formula; symmetry; system; method; remark; result
Ga2TeS; -; Ge substitutional on Ga (Ge_Ga) (next to 1 Ga, 1 S and 2 Te) in a sheet, 1 in 16; WC; doubtful: it includes the strain energy of another functional's geometry; energy of substitution 1.24 eV
SnHf5Sb2; I4/mcm; -; PBEsol; -; K0 128 GPa